Within SCAN, pyrochlore lanthanum zirconium oxide (-2.4% axial strain in the [001] direction) is found to have an average electron effective mass of 1.02 m_0.

Within rSCAN, B2NP in P-6m2 is found to have an average electron effective mass of 0.13 m_0.

BaSnZr2O6 in I-42m was studied in SCAN, where its average electron effective mass equals 0.51 m_0.

Within PBEsol, scandium gallium nitride (Sc2GaN3) in P3m1 is found to have an average electron effective mass of 0.31 m_0.